{"formula": "1T-HfS2", "sg": "P-3m1", "case": "Sc on Hf's site", "xc": "HSE06", "shortest Sc–S bond length, q = -1 [Å]": 2.56, "displacement of Sc from the lattice site in charge state -1 [Å]": 0.00}